tetragonal ordered SrZr0.5Ti0.5O3 in I4/m, No. 87, -1% uniaxial deformation along [001] by DFT (PBEsol) → energy difference ΔE with respect to the unstrained lattice 1.181 meV atom⁻¹, applied uniaxial stress (σ > 0 for tension) -3.041 GPa
trigonal GeMgN2 in P3m1, No. 156, +3% biaxial strain parallel to (0001) by PET-OMAD-S (machine-learned potential) → energy difference ΔE with respect to the unstrained lattice 18.70 meV atom⁻¹, mean in-plane stress σ∥ (positive = tensile) 7.858 GPa
HfZrO4 in Pc, -2.4% uniaxial strain along [001], other dimensions held by SevenNet-0 (machine-learned potential) → energy difference ΔE with respect to the unstrained lattice 7.273 meV atom⁻¹, applied uniaxial stress (σ > 0 for tension) -8.692 GPa
orthorhombic Hf3SnZr4 in Pmm2, No. 25, +3% uniaxial deformation along [001] by MACE-MPA-0 (machine-learned potential) → energy difference ΔE with respect to the unstrained lattice 5.190 meV atom⁻¹, applied uniaxial stress (σ > 0 for tension) 2.479 GPa
2H-GaP, +1% biaxial strain parallel to (10-10) by GFN1-xTB (tight binding) → energy difference ΔE with respect to the unstrained lattice 1.963 meV atom⁻¹, mean in-plane stress σ∥ (positive = tensile) 1.390 GPa
zinc-blende Si0.5Ge0.5 in F-43m, No. 216, under biaxial strain of +1.5% in the (001) plane, other dimensions fixed by Tersoff (force field) → energy difference ΔE with respect to the unstrained lattice 5.796 meV atom⁻¹, mean in-plane stress σ∥ (positive = tensile) 2.818 GPa
MgZn5S6 in Cm, +1% uniaxial strain along [001] by DFT (PBE) → energy difference ΔE with respect to the unstrained lattice 0.396 meV atom⁻¹, applied uniaxial stress (σ > 0 for tension) 0.710 GPa
hexagonal Cu10HfSr in P6/mmm, No. 191, under biaxial strain of +1.5% in the (10-10) plane, other dimensions fixed by DFT-LDA → energy difference ΔE with respect to the unstrained lattice 6.013 meV atom⁻¹, mean in-plane stress σ∥ (positive = tensile) 4.538 GPa
orthorhombic Si8TaW3 in Pmmm, No. 47, under biaxial strain of +3% in the (001) plane, other dimensions fixed by SevenNet-l3i5 (machine-learned potential) → energy difference ΔE with respect to the unstrained lattice 35.76 meV atom⁻¹, mean in-plane stress σ∥ (positive = tensile) 12.85 GPa
CrGaF5 in Immm, +1.5% biaxial strain in the (010) plane by SevenNet-0 (machine-learned potential) → energy difference ΔE with respect to the unstrained lattice 4.514 meV atom⁻¹, mean in-plane stress σ∥ (positive = tensile) 3.449 GPa
rhombohedral AgGdS2 in R3m, No. 160, under biaxial strain of -3.6% in the (0001) plane, other dimensions fixed by MACE-MPA-0 (machine-learned potential) → energy difference ΔE with respect to the unstrained lattice 27.71 meV atom⁻¹, mean in-plane stress σ∥ (positive = tensile) -5.008 GPa
rhombohedral GaO6Sc3 in R3, No. 146, -1.5% biaxial strain parallel to (11-20) by PET-MAD-S 1.6 (machine-learned potential) → energy difference ΔE with respect to the unstrained lattice 4.867 meV atom⁻¹, mean in-plane stress σ∥ (positive = tensile) -4.754 GPa
trigonal Si5Sn in P3m1, No. 156, +3.6% [0001]/[11-20] shear strain by GFN1-xTB (tight binding) → energy difference ΔE with respect to the unstrained lattice 2.905 meV atom⁻¹, shear stress 1.105 GPa
orthorhombic ordered PtSn0.5Si0.5 in Pmn21, No. 31, +1% biaxial strain parallel to (001) by r2SCAN meta-GGA (remark: doubtful) → energy difference ΔE with respect to the unstrained lattice 2.577 meV atom⁻¹
tetragonal AsNa6PSe8 in P-4, No. 81, under biaxial strain of +1.5% in the (001) plane, other dimensions fixed by MACE-MPA-0 (machine-learned potential) (remark: doubtful) → energy difference ΔE with respect to the unstrained lattice 1.706 meV atom⁻¹, mean in-plane stress σ∥ (positive = tensile) 0.687 GPa
α-AlNaO2, +1% [1-100] uniaxial strain, lateral dimensions fixed by DFT (PBE) → energy difference ΔE with respect to the unstrained lattice 0.817 meV atom⁻¹, applied uniaxial stress (σ > 0 for tension) 3.009 GPa
rhombohedral CoFe2Ni2 in R-3m, No. 166, +1.5% biaxial strain parallel to (0001) by MEAM (force field) → energy difference ΔE with respect to the unstrained lattice 5.149 meV atom⁻¹, mean in-plane stress σ∥ (positive = tensile) 4.680 GPa
3C-CSi in F-43m, No. 216, +1% biaxial strain parallel to (111) by DFT (PBEsol) → energy difference ΔE with respect to the unstrained lattice 3.568 meV atom⁻¹, mean in-plane stress σ∥ (positive = tensile) 5.691 GPa
trigonal SSe5Sn3 in P3m1, No. 156, +2% biaxial strain parallel to (0001) by PBE+D3(BJ) → energy difference ΔE with respect to the unstrained lattice 6.725 meV atom⁻¹, mean in-plane stress σ∥ (positive = tensile) 2.085 GPa
orthorhombic Pb4S5Sn in Immm, No. 71, +6.75% [100]/[001] shear strain by PET-OMAD-S (machine-learned potential) → energy difference ΔE with respect to the unstrained lattice 23.12 meV atom⁻¹, shear stress 4.380 GPa
orthorhombic ordered ZrS1.5Te0.5 in Pmn21, No. 31, -2% biaxial strain parallel to (010) by DFT-LDA → energy difference ΔE with respect to the unstrained lattice 9.467 meV atom⁻¹, mean in-plane stress σ∥ (positive = tensile) -3.236 GPa
trigonal AlIn2P3 in P3m1, No. 156, -1% biaxial strain parallel to (11-20) by GFN1-xTB (tight binding) → energy difference ΔE with respect to the unstrained lattice 1.772 meV atom⁻¹, mean in-plane stress σ∥ (positive = tensile) -1.151 GPa
orthorhombic AlCdInO4 in Imma, No. 74, +3% biaxial strain parallel to (001) by MACE-MPA-0 (machine-learned potential) → energy difference ΔE with respect to the unstrained lattice 9.346 meV atom⁻¹, mean in-plane stress σ∥ (positive = tensile) 3.942 GPa
rhombohedral C4Ti5W3 in R3m, No. 160, +0.5% biaxial strain parallel to (0001) by PET-MAD-S 1.6 (machine-learned potential) → energy difference ΔE with respect to the unstrained lattice 0.758 meV atom⁻¹, mean in-plane stress σ∥ (positive = tensile) 1.882 GPa